DFT results

Q: What does MACE-MPA-0 (machine-learned potential) give for S substituting for Cl in K4HClBr2 [P2/m] (1 in 4)?
A: The substitution energy is 1.80 eV.

Task: estimate the vdW-DF2 result for a palladium atom occupying a zirconium lattice site in Te5Zr [Cmcm, #63] (16.7% Pd).
Answer: theoretical electronic gap between occupied and empty levels 0.000 eV